Calculated properties

[DFT (PBEsol)] Mn2CoSn(1 1 0) slab [F-43m], 6.3-Å-thick slab: work function Φ = 4.49 eV
[hybrid DFT (HSE06)] TaW6 [I4/mmm], (100) surface, 7.9 Å film: work function Φ = 4.13 eV
[DFT (r2SCAN)] Ti2VSi2Ge [Cmmm], (010) surface, 6.4 Å film (remark: doubtful): work function Φ = 3.70 eV
[rMS-RPBEl] Mg2YPd4Al(10-10) slab [R-3m], 6.5-Å-thick slab: work function Φ = 3.41 eV
[DFT (r2SCAN)] Ti2Pd2Sn(0001) slab [R-3m], 9.5-Å-thick slab: work function Φ = 3.74 eV
[DFT-LDA] Ti4PdS8 [I-4m2], (110) surface, 9.9 Å film: work function Φ = 5.64 eV
[DFT (PBEsol)] RuPtNi2Al2(1 1 0) slab [P4mm], 9.9-Å-thick slab: work function Φ = 4.96 eV
[DFT (PBEsol)] TaOI2, neutral I vacancy (V_I) (site 1 of 2) in a sheet, 32-atom simulation cell (remark: doubtful): work function Φ = 3.84 eV